DFT results

Formula	Space group	Case	Functional	Remark	Result
two-atom system of uncharged Sc and Ba in free space	-	most stable electronic state found	scalar-relativistic r2SCAN	-	highest occupied orbital energy (0.25 Å apart) -5.10 eV; highest occupied orbital energy (0.3 Å apart) -5.23 eV; highest occupied orbital energy (0.35 Å apart) -4.55 eV; highest occupied orbital energy (0.4 Å apart) -5.22 eV; highest occupied orbital energy (0.45 Å apart) -3.18 eV; highest occupied orbital energy (0.5 Å apart) -3.59 eV
wurtzite-type Ga₀.₇₅Sc₀.₂₅N with boron substituted on 16.7% of the cation sites	-	cell and ions relaxed to zero stress, one Ga₂₈Sc₁₂B₈N₄₈ SQS cell, single ferroelectric domain	r2SCAN+rVV10	this method missed its lab check	piezoelectric constant d33 9.2 pm/V; piezoelectric constant d31 -3.9 pm/V; piezoelectric constant d15 -2.5 pm/V; piezoelectric constant d33,f of a clamped film (along c) 5.52 pm/V
SiHF₂ adsorption on Ru/Si-terminated CsCl-type RuSi(110)	-	-	rev-vdW-DF2	this method missed its lab check	formation energy (against HF(g), SiH4(g) and H2(g)) -3.82 eV
GeSi₃	#115	Co_Ge, atomically ordered alloy	DFT-r2SCAN	this charge state isn't settled; may be far off, from a poor partition	Bader charge of the Co atom (defect charge -1) -0.45 e
SiCl(CH₃)₃* → Si(CH₃)₃* + Cl* on Ir(111)	-	-	harmonic transition-state theory on optB88-vdW//rev-vdW-DF2	the same calculation in rev-vdW-DF2 missed its lab check on barriers	log10 of the forward rate constant in s⁻¹ (200 °C) 3.4; log10 of the forward rate constant in s⁻¹ (300 °C) 4.9; log10 of the forward rate constant in s⁻¹ (400 °C) 6.0; log10 of the backward rate constant in s⁻¹ (300 °C, per site at unit coverages) 0.2; log10 of the reaction probability per collision from the gas (300 °C) -5.2
gas-phase EI fragmentation CH₂=CF + e⁻ → [C₂HF]⁺ + H + 2e⁻	-	parent molecule: 1-fluorovinyl radical	ωB97M-V//ωB97X-D3(BJ)	not checked against measurements	thermochemical threshold energy at 0 K 13.14 eV
amorphous In-Ga-Zn-O (In:Ga:Zn = 1:1:4)	-	O atom (bonded to 1 In, 1 Ga and 1 Zn; 3.98 Å from the defect) at an O vacancy (charge 0; the missing O was bonded to 2 In and 2 Zn; nearest metals In at 1.8 Å, In at 2.2 Å, Zn at 2.4 Å, Zn at 3.0 Å and Zn at 3.4 Å)	HSE06 on r2SCAN geometries	such values missed their lab check; a learned potential made the glass; it may ionize in a larger cell	quadrupole coupling C_Q of ¹⁷O 5.25 MHz
amorphous SiCN:H with a hydrogen content of 39 at.% (simulation cell Si₃₆N₂₂C₂₈H₅₄)	-	reaction Si-C + H2 → Si-H + H-C of one molecule with one Si-C bond, single typical site, bond length 1.89 Å, target Si coordination: 1 N and 3 C, leaving C coordination: 4 Si, angles to the bond at C: 89°, 104°, 132°	r2SCAN+rVV10	barely checked against measurements; the glass is a bond-switching model; probably about 0.2 eV too low, to judge by coupled cluster on molecules	transition-state energy (relative to the free gas and the empty glass) 3.23 eV; activation barrier (from the molecule's lowest state beside the bond) 3.13 eV